Calculations on AsRbSe$_2$Sr$_3$ (space group P4/mmm, No. 123) with DFT-r2SCAN yield a cell parameter a of 6.499 Å, a cell parameter along the c axis of 6.153 Å, a volumetric mass density of 3.713 g/cm^3, an average nearest-neighbor distance ⟨d$_{NN}$⟩ of 3.101 Å, a shortest As–neighbor distance in the first coordination shell of 3.076 Å and a maximum distance from As to its first-shell neighbors of 3.250 Å.
With PBE+D3(BJ), we obtain for AuGaSSe (space group Pmm2, No. 25) a V/N of 20.5 Å³/atom.
With r2SCAN+rVV10, we obtain for Te$_2$Zr (space group P-3m1, No. 164) (P = 3 GPa) a V/N of 28.5 Å³/atom.
With revPBE, we obtain for O$_8$Ti$_2$VZr (space group Cmm2, No. 35) a magnetic moment per atom of 0.08 μ_B/atom.
Measurements on CdO (Fm-3m) find a Debye temperature of 255 K (NaCl structure, diffraction, divalent-ion scattering factors, X-ray Debye-Waller factors). Calculations on rocksalt CdO with DFT-PBEsol yield a Hill shear modulus of 48.49 GPa, a VRH-averaged elastic modulus E of 131.0 GPa, a Voigt-Reuss-Hill Poisson ratio ν$_{VRH}$ of 0.351, a longitudinal wave velocity of the polycrystalline aggregate of 5.085 km s⁻¹, a transverse acoustic velocity v$_T$ in polycrystalline form of 2.435 km s⁻¹ and a Debye temperature from elastic constants of 346.4 K.
With PET-OMat-S (machine-learned potential), we obtain for C$_2$HfSi (space group Pm, No. 6) a V/N of 11.8 Å³/atom.
With DFT-r2SCAN, we obtain for BaGeIn$_2$Si (space group I4mm, No. 107) (remark: doubtful) a DOS within ~0.2 eV of E$_F$ of 0.321 states/eV per atom.
As measured, unstrained Nb2O5 (phase not stated) has a band gap of 3.4 eV (approximate). Calculations on R-Nb$_2$O$_5$ (space group C2/m, No. 12) (uniaxially strained by +1% along [100]) with PW91 yield a calculated band gap of 2.12 eV.